Calculated properties

Crystal	Space group	System	Functional	Remark	Result
RbK5F6	C2/m	-	DFT (PBE)	doubtful	hole mass (harmonic mean over directions) 3.347 m_e
hydrophilite (CaCl2)	-	Sb dopant on a Ca site (Sb_Ca), 12.5% Sb	DFT (r2SCAN)	-	net spin moment of the cell 1 μB; largest spin moment on one atom 0.396 μB
AgAlSSe	Cc	(010) face, 12.5 Å film	PBE0@PBE	-	calculated band gap 3.41 eV
TaWMo2	Cmm2	(010) surface, 4.6 Å film	DFT (PBE)	-	surface energy 2.75 J/m²
Ag2Ti2SiGe	Pmn21	(100) surface, 3.8 Å film	DFT (LDA)	doubtful: it includes the strain energy of another functional's geometry	surface energy 1.74 J/m²
AgAlSeTe	Cc	(010) face, 4.4 Å film	DFT (PBE)	-	surface energy 0.20 J/m²
W4Mo	C2/m	(110) surface, 8.5 Å film	DFT (PBE)	-	mean distance to the nearest neighbour 2.618 Å; distance between the film's outermost nuclei 7.274 Å; shortest distance between two atoms 2.534 Å
ordered Hf0.75Zr0.25O2	P-4m2	-	DFT (PBEsol)	-	calculated widest gap near the Fermi level 4.365 eV; calculated gap between filled and empty levels 4.365 eV
Al2O3	R-3	neutral vacant Al site (Va_Al) (site 3 of 3), 40-atom cell	SCAN	-	net spin moment of the cell 3 μB; largest spin moment on one atom 0.587 μB
VW2Si6	Immm	(001) face, 4.8 Å film	DFT (PBEsol)	-	density of states within about 0.2 eV of the Fermi level 0.933 states/eV per atom
Li4Mg	C2/m	(100) face, 13.7 Å film	WC	-	density of states within about 0.2 eV of the Fermi level 0.538 states/eV per atom
CoNbO4	C2/m	-	HSEsol	-	calculated band gap 3.20 eV
vacancy-ordered double perovskite Rb2SnCl6	Fm-3m	Bi dopant on a Sn site (Bi_Sn), 1 in 4	r2SCAN+rVV10	-	net spin moment of the cell 1 μB; largest spin moment on one atom 0.112 μB
YPtIn	P31m	neutral vacant Pt site (Va_Pt) (next to 6 In and 3 Y), 27-atom cell	DFT (r2SCAN)	-	mean outward shift of the defect site's first shell of neighbours -0.077 Å; largest shift of a host atom 0.315 Å
InGa2As3	Cm	neutral vacant As site (Va_As) (next to 2 Ga and 2 In), 30-atom cell, from the pure elements	optB88-vdW	doubtful: it includes the strain energy of another functional's geometry	formation energy 2.28 eV
ordered MgSn0.25Si0.25Ge0.5O3	P1	-	DFT (PBEsol)	-	energy of mixing from Mg2SnGeO6 and Mg2SiGeO6 in the Cm structure -19.20 meV/atom
InGa4AlP6	P3m1	Fe dopant on a Ga site (Fe_Ga) (site 1 of 4), 1 in 12	DFT (LDA)	doubtful: it includes the strain energy of another functional's geometry	substitution energy 1.98 eV
ordered CdSe0.375S0.125Te0.5	P3m1	-	SevenNet-0 (machine-learned potential)	-	bulk modulus 37 GPa
PdNiSi2	Pmn21	-	DFT (PBEsol)	-	density of states within about 0.2 eV of the Fermi level 0.290 states/eV per atom; shear modulus (Hill average) 70.36 GPa; Young's modulus (Hill average) 186.3 GPa
ordered Ge0.5Sn2.5N4	Pm	-	DFT (PBE)	-	formation energy 0.33 eV per atom
Pb3Hf2TiO9	P3m1	-	SevenNet-0 (machine-learned potential)	-	formation energy -2.51 eV per atom
SnGe2SeTe2	P3m1	(11-20) surface, 8.4 Å film	LAK	-	calculated band gap 0.93 eV
CdInAlO4	R3m	-	SevenNet-l3i5+D3(BJ) (machine-learned potential)	-	formation energy -1.94 eV per atom
Ti4AgCu	P4/mmm	(110) face, 8.2 Å film	DFT (PBEsol)	-	surface energy 2.13 J/m²